DFT results

## the reaction AlH(CH3)2Cl* + NiCl* → AlH(CH3)Cl* + Ni(CH3)Cl* on Al-terminated Ni2Al3(10-11)
rev-vdW-DF2 results
Al–C distance in the transition state, breaking bond: 2.44 Å
dTS(C-Ni), forming bond: 2.38 Å
magnitude of the TS imaginary frequency with the slab atoms held fixed: 143 1/cm
zero-point energy correction to the forward activation energy: -0.04 eV

## a free-standing (010) film of 6 cation layers cut from antipolar orthorhombic (Pbca) HfO2, indexed on a 10.0 × 5.2 × 5.0 Å cell, with 2 × (O replaced by NH) on each face per 50 Å² cell
r²SCAN+rVV10 results
remark: not checked against measurements; the bare film is only metastable
surface functionalization energy per O replaced by NH (from the bare film, reactant NH3, byproduct H2O, negative if downhill): 0.865 eV

## O/Si0.5Ge0.5(100)-p(2×2) (buckled dimers) at 13.1 O nm⁻², from the clean surface, reaction H2O(g) → O(surface) + H2(g), in-plane supercell area: 1.23 nm2
r²SCAN+rVV10 results
remark: this method missed its lab check on metals; a rebuilt layer, which a real surface needn't reach; one random arrangement of the alloy
coverage-averaged reaction energy, 0 → this coverage: -1.72 eV

## Cl-adsorbed Ir(100) (θ = 13.6 Cl/nm², initially adsorbate-free surface), in-plane supercell area: 1.18 nm2
r²SCAN+rVV10 results
remark: a rebuilt layer, which a real surface needn't reach
pre-modification mean Bader charge of surface Ir that becomes bonded to 1 added Cl: -0.06 e
mean net atomic charge (Bader) after modification, surface Ir with 1 added Cl neighbors: 0.18 e
⟨d(Ir–Ir)⟩ of the intact back bonds before modification for surface Ir bonded to 1 of the added Cl atoms: 2.670 Å
mean interatomic distance along intact Ir–Ir back bonds in the modified surface, for surface Ir binding 1 added Cl: 2.676 Å

## H/Si(100)-(2×1) (1 ML, one H per dimer atom), V atom (in C6H14O3V; bonded to 3 O, and to Si of the surface) of the adsorbed product of the step Si-H* + VO(OiPr)3 → Si-VO(OiPr)2* + iPrOH, areal coverage of 0.85 per square nanometer
r²SCAN ΔSCF on r²SCAN+rVV10 geometries results
remark: not checked against measurements; the product may have lower forms; less sure, as electrons probably drifted into a level that the hole pulls down; less sure for a transition metal in a compound
core-level V 2p3/2 binding-energy shift (relative to V bonded to 4 O in gaseous VO(OiPr)3): -2.10 eV
final-state (screening) part of the V 2p3/2 shift (relative to V bonded to 4 O in gaseous VO(OiPr)3): -2.15 eV

## amorphous Si3N4 bearing fluorine and NH in a rearranged geometry, one impact of a neutral 5 eV H atom, incident along the surface normal, aim point 0.1 Å from the topmost Si, trajectory 0.69 Å from F (0.6 Å above the top) and 0.10 Å from Si (0.8 Å below the top), T = 0 K
r²SCAN molecular dynamics results
remark: not checked against measurements; one trajectory, not a mean; a learned potential made the glass
exit angle of the scattered H from the surface normal: 67 deg
angular deflection of the scattered hydrogen from its initial direction: 113 deg

## reduced-density amorphous SiO2, reaction Si-O + HCl → Si-Cl + H-O of one molecule with one Si-O bond, transition state for attack on a representative 1.62 Å Si–O bond, attacked Si coordinated by 4 O, leaving O by 2 Si at 123° to that bond
r²SCAN+rVV10 results
remark: the glass is a bond-switching model
Si(attacked)–O(leaving) distance: 2.05 Å
Si–Cl distance (attacked atom to the molecule's Cl): 2.15 Å
d(Cl_molecule–H_transferred): 2.33 Å
distance between the leaving O and the transferred H: 0.97 Å

## gas-phase dissociative ionization e⁻ + LaEt2(NH2) → LaEt2⁺ + NH2 + 2 e⁻
ωB97M-V//ωB97X-D3(BJ) results
remark: not checked against measurements
thermochemical threshold at 0 K: 8.73 eV

## the aqueous oxidation of the Si-Si bond of Si(OH)3-Si(SiH3)3 (a cluster model of silicon) by HO2⁻, 3 further explicit waters, etchant at 1 mol/L, multistep oxidation
ωB97M-V/SMD//B3LYP-D4 results
remark: this method missed its lab check
electronic energy of the reactant complex relative to the isolated reactants: -88.4 kJ/mol
electronic energy of TS1 (Si–O bond formation and H transfer) relative to the separated reactants: -55.7 kJ/mol
electronic energy of the intermediate adduct with respect to the isolated reactants: -80.0 kJ/mol
relative electronic energy of TS2 (Si-O forming, Si-Si breaking, O-O breaking, H transfer) vs. separated reactants: -61.1 kJ/mol
product complex (PC) electronic energy relative to infinitely separated reactants: -595.1 kJ/mol

## gas-phase abstraction pathway from SiBr4 + GeH3 to SiBr3 + GeH3Br
r²SCAN-D4//ωB97X-D3(BJ) results
remark: the same calculation in ωB97M-V missed its lab check on activation energies
doublet TS enthalpy relative to isolated reactants (T = 298 K): 19.6 kJ/mol

## a-InGaZnO (In:Ga:Zn = 2:1:2), O atom (neighbours Zn at 1.99 Å (which has 4 O), In at 2.06 Å (5 O), In at 2.14 Å (6 O)), pristine, quenched model 4, 1 eV broadening, energies calibrated against the measured ZnO peak
LAK with a full core hole on r²SCAN geometries results
remark: such values missed their lab check; a learned potential made the glass
O K-edge absorption onset at a cross section of 0.25 Mb: 531.00 eV
E_centroid (O K-edge XAS, 528–548 eV): 538.16 eV
position of the 1st of 4 absorption peaks at the O K edge: 532.3 eV
energy of the 2nd of 4 maxima in the oxygen K-edge X-ray absorption spectrum: 534.7 eV
energy of the 3rd of 4 absorption maxima at the oxygen K edge: 538.7 eV
X-ray absorption peak energy Ep (O K edge, 4th of 4 peaks): 542.7 eV

## the aqueous cleavage of the Si-Ge bond of SiH2(GeH3)-GeH3 (a cluster model of SiGe) by water, 4 further explicit waters, in pure water, direct path with no adduct
ωB97M-V/SMD//B3LYP-D4 results
remark: this method missed its lab check
electronic energy of the reactant complex relative to the isolated reactants: -26.5 kJ/mol
electronic energy of the first transition state relative to the separated reactants (Si-O forms, Si-Ge breaks and H transfer): 63.7 kJ/mol
electronic energy ΔE of the intermediate (scissile bond broken, incoming group attached to the center) with respect to the free reactants: 47.1 kJ/mol
TS2 electronic energy (2 × H transfer, vs. free reactants): 67.7 kJ/mol
product complex (PC) electronic energy relative to infinitely separated reactants: -70.3 kJ/mol

## In monomer on monolayer MoTe2
HSE06//r²SCAN+rVV10 results
remark: the same calculation in r2SCAN+rVV10 missed its lab check on barriers
minimum activation energy for surface diffusion by hopping: 0.144 eV

## reaction Hf(MeCp)* → Hf* + (MeCp)* on Hf/N-terminated HfN(100)
optB88-vdW//rev-vdW-DF2 results
remark: this method puts whole depositions too far uphill
ΔEr (each adsorbed species calculated separately): 1.07 eV

## reaction ZrCp2Cl2(g) + 2 SiH3N(CH3)2(g) → ZrSi2(s) + 6 C2H4(g) + 2 HCN(g) + 2 HCl(g)
r²SCAN+rVV10//rev-vdW-DF2 results
remark: this method missed its lab check, putting depositions too far uphill
ΔEel for the reaction: 9.12 eV
reaction Gibbs energy at 200 °C with all gaseous species at partial pressures of 1 bar: 3.67 eV
reaction Gibbs energy at 300 °C with all gaseous species at partial pressures of 1 bar: 2.61 eV
reaction Gibbs energy at 400 °C with all gaseous species at partial pressures of 1 bar: 1.55 eV

## alpha-aluminium oxide (space group R-3c, #167), missing aluminum atom neighboring substitutional zinc on the aluminum site, charge -1, spin 3/2, about C1 symmetry, nucleus: O with 2 Al at 1.85 to 1.91 Å and 1 Zn at 2.14 Å, 3.12 Å from the atom with the most spin
r²SCAN on HSE06 geometries results
remark: the ground state is unsure; in a test radical the isotropic part was over 25% off the all-electron value
isotropic part of the ¹⁷O hyperfine tensor: -29.3 MHz
¹⁷O anisotropic HFCC A_aniso (A∥ = A_iso + 2A_aniso): -33.3 MHz